Computed values

At the HSE06 level, Cd on C's site in Si2CN4 [Aea2] shows a distance between Cd and its nearest neighbor N in the +1 charge state of 2.33 Å, an off-centre displacement of the Cd atom at charge +1 of 1.23 Å, a distance between Cd and its nearest neighbor Si in the 0 charge state of 2.67 Å, an off-centre displacement of the Cd atom at charge 0 of 0.42 Å, a distance between Cd and its nearest neighbor N in the -2 charge state of 2.00 Å and an off-centre displacement of the Cd atom at charge -2 of 0.86 Å.